SiGe3O8 (P-4), -1.2% biaxial strain in the (001) plane by HSE06 hybrid DFT -> frequency of the lowest Γ-point optical mode (negative values denote imaginary frequencies) 41.79 cm^-1
HfZrIn (P4/nmm) by DFT (PBEsol) -> volume per atom 22.4 Å³/atom